{"compound": "trigonal HfZr3C2", "space_group": "P-3m1", "system": "selenium dissolved at low concentration", "method": "r²SCAN", "heat of solution of Se on C's site [eV]": -1.76, "heat of solution of Se on C's site at saturation [eV]": 1.58, "change of volume by one atom of Se on C's site [Å³]": 10.3}
{"compound": "HfTa2C2", "space_group": "Immm", "system": "dilute Se solute", "method": "r²SCAN", "heat of solution of Se on C's site [eV]": 2.18, "heat of solution of Se on C's site at saturation [eV]": 4.65, "change of volume by one atom of Se on C's site [Å³]": 13.2}